crystal, symmetry, method, computed minimum direct band gap [eV]
rubidium tantalum sulfide Rb₃TaS₄, I4̄3m, HSE06 hybrid DFT, 3.56